When C_O-N_O in polar orthorhombic hafnium dioxide [Pca21, No. 29] (charge 0, spin 1/2, on the O site with 4 Hf at a mean 2.18 Å and the O site with 4 Hf at a mean 2.18 Å, about C1 symmetry, nucleus: Hf with 6 O at 2.02 to 2.22 Å and 1 N at 2.41 Å, 3.62 Å from the atom with the most spin) is calculated with HSE06 (remark: the electron may be partly the host's own; the isotropic part lacks core polarization), the isotropic ¹⁷⁷Hf hyperfine coupling a is 34.2 MHz and the axial ¹⁷⁷Hf hyperfine coupling b (A∥ = a + 2b) is 2.04 MHz.
When Ni(CO)(PH3) + e⁻ → Ni(PH3)⁻ (loosely bound pieces) + CO, gas phase is calculated with B2GP-PLYP-D3(BJ)//ωB97X-D3(BJ) (remark: not checked against measurements; the double hybrid and the other functionals disagree), the thermochemical threshold energy at 0 K is 3.31 eV.
When the reaction CoCp2 → Co(C5H5)* + C5H5* (dissociative adsorption) on Ru(0001) surface, no adsorbates or surface termination groups (1.01 nm² supercell) is calculated with r2SCAN+rVV10 (remark: the saddle may be that of another motion), the zero-point correction to the activation barrier (from the adsorbed state) is -0.03 eV and the zero-point correction to the transition-state energy (relative to the separated reactants) is -0.13 eV.
When the reaction H(g) → H(surface) on initially bare GaAs(110), after adsorbing 8.9 H per nm² (1.35 nm² cell) is calculated with rev-vdW-DF2//r2SCAN+rVV10 (remark: r2SCAN+rVV10 missed its lab check on metals), the mean reaction energy (from zero up to this coverage) is -2.51 eV.
When Hf_La-V_La in hexagonal lanthanum(III) oxide [P-3m1, No. 164] (charge +1, spin 1/2, about C1 symmetry, nucleus: O with 4 La at 2.41 to 2.68 Å, 3.61 Å from the atom with the most spin) is calculated with PBEsol on HSE06 geometries (remark: a lower, rearranged state exists), the isotropic ¹⁷O hyperfine coupling a is -3.06 MHz, the axial ¹⁷O hyperfine coupling b (A∥ = a + 2b) is -5.49 MHz, the quadrupole coupling eQVzz/h of ¹⁷O is -1.58 MHz and the net spin on the atom (in its Voronoi cell) is 0.035 electrons.
When a surface Ge atom (bonded to 3 Ge, and to Ru of the adsorbate; 0.3 Å below the adsorbate-free surface's top heavy atom) beside intact adsorbed RuCp2 on p(2×2) asymmetric-dimer reconstruction of clean Ge(100) (0.78 nm⁻² coverage) is calculated with HSE06 ΔSCF on r2SCAN+rVV10 geometries (remark: its lab check passed, but had no case like this; partly dissociated, with a bond stretched by over 18%; a 3p hole stands in for the 3d one), the core-level Ge 3d5/2 binding energy (from the vacuum level of the adsorbate-free surface, calibrated to one measured line) is 33.38 eV and the core-level Ge 3d5/2 binding-energy shift (relative to the substrate's own line) is -0.44 eV.
When gaseous Nb(NtBu)H3 (name: (tert-butylimido)trihydridoniobium) is calculated with binary-encounter-Bethe (BEB) theory on G0W0 levels//ωB97X-D3(BJ) (remark: not checked against measurements), the total electron-impact ionization cross section at 100 eV is 19.7 Å², the total electron-impact ionization cross section at 200 eV is 15.4 Å², the total electron-impact ionization cross section at 500 eV is 8.98 Å² and the total electron-impact ionization cross section at 1000 eV is 5.42 Å².
When the aqueous cleavage of the Si-H bond of Si(GeH3)3-H (a cluster model of SiGe) by HF with H3O⁺ (3 further explicit waters, etchant at 1 mol/L, its parts already together, direct path with no adduct) is calculated with PBE0-D3(BJ)/SMD//B3LYP-D4 (remark: this method missed its lab check), the Gibbs energy barrier at 25 °C (largest rise from the reactants or any minimum reached first) is 108.6 kJ/mol and the log10 of the Eyring rate per bond in s⁻¹ (25 °C, 1 mol/L of preassociated etchant) is -6.2.
We ran PBEsol on HSE06 geometries on Ti_Al-Zn_Al in aluminium nitride (charge -1, spin 1/2, about Cs symmetry, nucleus: Ti with 4 N at 1.90 to 2.10 Å, part of the defect and with the most spin) (remark: transition-metal guests' couplings missed their lab check; the orbital term is left out, and may be large) and found that its axial ⁴⁷Ti hyperfine coupling b (A∥ = a + 2b) is 13.7 MHz.
We ran optB88-vdW//rev-vdW-DF2 on H2(ads) → 2 H(ads) on Al-terminated RuAl(100), Al precoverage 14.9 nm⁻² (supercell area of 1.07 nm²) (remark: the same calculation in rev-vdW-DF2 missed its lab check on clean surfaces' barriers; the layer is metastable) and found that its activation barrier from the adsorbed reactant is 0.69 eV, its reverse activation barrier from the separately adsorbed products is 0.97 eV, its energy of the transition state relative to the gas-phase reactant is 0.62 eV and its energy of the transition state less that on the clean surface, both relative to the gas is -0.24 eV.
We ran harmonic transition-state theory on RPBE//rev-vdW-DF2 on the reaction SiH3Cl* → SiH2Cl* + H* on Si-terminated PtSi(011) (axes b < a < c) precovered with 3.8 CH3 per nm² (supercell area of 1.58 nm²) and found that its log10 of the backward rate constant in s⁻¹ (300 °C, per site at unit coverages) is 1.0.
We ran r2SCAN with a full core hole on an O atom (neighbours Zn at 2.07 Å (which has 4 O), In at 2.12 Å (6 O), In at 2.15 Å (6 O), In at 2.17 Å (5 O)) in amorphous InGaZnO4 quenched at 270 K/ps (defect-free quenched configuration #5, spectral broadening 1 eV, measured ZnO peak used as the energy calibration standard) (remark: not checked against measurements; a learned potential made the glass) and found that its peak cross-section of the O K-edge absorption (1st of 3 peaks) is 1.05 Mb, its peak cross-section of the O K-edge absorption (2nd of 3 peaks) is 0.64 Mb and its peak cross-section of the O K-edge absorption (3rd of 3 peaks) is 0.80 Mb.
When Re on Ga's site in wurtzite GaN [P63mc] (charge +2, spin 1, about C3v symmetry) is calculated with PBEsol on HSE06 geometries, the net spin on all the Ga atoms is 0.22 electrons, the net spin on all the N atoms is 0.55 electrons and the net spin on all the Re atoms is 1.23 electrons.
When F on O's site in amorphous Ga-Zn oxide (Ga:Zn = 5:1) (at an O site originally bonded to Ga at 1.84 Å, Ga at 1.88 Å, Ga at 1.90 Å) is calculated with HSE06 (remark: a learned potential made the glass; not checked against measurements; one site in one model), the Fermi level, counted upwards from the conduction band minimum, at which the ion takes two electrons and parts into a neutral O vacancy and a distant ion (charge +1) is 0.19 eV.
When the CoSi2(001)/Pca2_1-Hf0.5Zr0.5O2(001)/CoSi2(001) junction in short circuit with Si termination of both electrodes (8 cation planes thick, ordered alloy, fluorite-type CoSi2 strained to fit the film, abrupt single-domain model, polarization counted from cubic fluorite, with 1/2 O added for each outermost cation at its top interface, polarized toward the top interface, planes counted from the interface that the polarization points away from) is calculated with r2SCAN+rVV10 (remark: not checked against measurements; the electrode is strained by up to 5.1%), the out-of-plane polar cation-anion offset in cation plane 8 is 0.27 Å.
When an N vacancy near the interface of SiO2 deposited on the polar faces of Al0.25Ga0.75N (3.9 Å into the Al0.25Ga0.75N from interface 1, the metal face, (0001), of Al0.25Ga0.75N against SiO2, at a site bonded to 2 Al + 2 Ga) is calculated with HSE06 (remark: one site in one model; includes a wider rearrangement of the stack; this method missed its lab check), the transition level above valence band of Al0.25Ga0.75N (+1/0) is 3.25 eV, the transition level below conduction band of Al0.25Ga0.75N (+1/0) is 0.47 eV, the transition level above valence band of amorphous SiO2 (+1/0) is 4.17 eV, the transition level below conduction band of amorphous SiO2 (+1/0) is 3.30 eV, the transition level above valence band of Al0.25Ga0.75N (0/-1) is 3.42 eV and the transition level below conduction band of Al0.25Ga0.75N (0/-1) is 0.30 eV.
We ran r2SCAN on r2SCAN+rVV10 geometries on a C atom (in a molecule with no bond to the surface; bonded to H, 2 C and Ir; one of 8 alike) of intact adsorbed (1,3-cyclohexadiene)(methylcyclopentadienyl)iridium on (101)-oriented α-cristobalite SiO2 with a single-silanol surface concentration of 4.9 × 10¹⁴ cm⁻² (0.61 nm⁻² coverage) and found that its Bader charge of C (ground state) is -0.11 e, its Bader charge of C (with the core hole, counting its charge) is -1.23 e, its adsorbate's gain of Bader electrons with the core hole (which overstates the charge transfer) is 0.06 and its range of the initial-state C 1s shifts over the like atoms (highest less lowest) is 0.56 eV.
When the reaction GeH3SiH3(g) + H* → SiH3* + GeH4(g) (exchange with a surface group; the molecule's Si atom gives one of its own H atoms to the leaving group, and takes the surface's) at a surface Si atom on H-covered Si(001)-2×1 (2.36 nm² cell) is calculated with transition-state theory on HSE06-D3(BJ)//r2SCAN+rVV10 with a ωB97M-V cluster correction (remark: not checked against measurements; a lower path may exist), the log10 of the rate constant of crossing the barrier in s⁻¹ (from the adsorbed state, 800 °C) is 3.2 and the log10 of the rate constant of crossing the barrier in s⁻¹ (from the adsorbed state, 1000 °C) is 4.8.
When the aqueous-phase reaction of Si(OH)3-OH with water that breaks the Si–O bond (in water alone, 1 additional explicit solvent water, associative mechanism) is calculated with ωB97M-V/SMD//B3LYP-D4 (remark: this method missed its lab check), the electronic energy of the reactant complex relative to the separated reactants is -32.8 kJ/mol, the electronic energy of the first transition state relative to the separated reactants (Si-O forms) is 10.1 kJ/mol, the electronic energy of the intermediate relative to the separated reactants (adduct) is 8.2 kJ/mol, the electronic energy of the second transition state relative to the separated reactants (Si-O breaks and 2 H transfers) is 59.1 kJ/mol and the electronic energy of the product complex relative to the separated reactants is -32.6 kJ/mol.
We ran dielectric-dependent range-separated hybrid r2SCAN on phosphorus occupying one sulfur site in a single layer of 2H-MoS2 in vacuum with both in-plane lattice constants expanded by 2% and found that its most stable charge with Fermi level in mid gap is -1 e, its highest stable charge is 0.00 e and its lowest stable charge is -1 e.
When B on C's site next to a vacancy of C in C [Fd-3m] (net spin 0 μB at charge +1 and 1 μB at charge 0) is calculated with DD-r2SCAN, the mass-weighted displacement ΔQ between the charge states (+1/0) is 0.33 amu^½ Å and the largest displacement of an atom between the charge states (+1/0) is 0.04 Å.
We ran LAK on r2SCAN geometries on an O atom (of a hydroxyl; neighbours Ga at 2.02 Å (which has 3 O), Zn at 2.03 Å (5 O), Ga at 2.12 Å (5 O); H at 0.997 Å; 1.0 Å from the defect) at interstitial H (charge -1; as a hydroxyl; nearest metals Ga at 2.5 Å, Zn at 2.5 Å, Zn at 2.6 Å, Ga at 2.7 Å and In at 2.9 Å) in amorphous In-Ga-Zn-O (In:Ga:Zn = 1:3:2) (remark: such values missed their lab check; a learned potential made the glass; metals trap two of the electrons, and in HSE06 such forms are almost never as stable as charge +1; includes a lasting rearrangement of the glass) and found that its quadrupole coupling C_Q of ¹⁷O is -4.49 MHz and its field-gradient asymmetry η is 0.18.
We ran LAK on r2SCAN geometries on a Zn atom (neighbours O at 1.95, 1.98 and 2.05 Å; H at 1.70 Å; nearest metal In at 3.03 Å; 1.7 Å from the defect) at an O vacancy holding one H (charge -1; as H on metal; the missing O was bonded to 1 In and 3 Zn; nearest metals Zn at 1.5 Å, Zn at 1.9 Å, In at 2.2 Å, Zn at 2.7 Å and Zn at 2.9 Å) in amorphous ternary oxide containing indium and zinc in a mole ratio of 1 to 3 (remark: such values missed their lab check; a learned potential made the glass; it may ionize in a larger cell; metals trap two of the electrons, and in HSE06 such forms are almost never as stable as charge +1) and found that its quadrupole coupling C_Q of ⁶⁷Zn is 27.7 MHz and its field-gradient asymmetry η is 0.17.
We ran r2SCAN on r2SCAN+rVV10 geometries on a C atom (bonded to 2 H and 2 C; one of 2 alike) of intact adsorbed tricarbonyl(1,3-cyclohexadiene)ruthenium on adsorbate-free Cu (111) facet (1.14 nm⁻² coverage) (remark: partly dissociated, with a bond stretched by over 18%; at best metastable, as a reacted form is lower) and found that its Bader charge of C (ground state) is 0.06 e.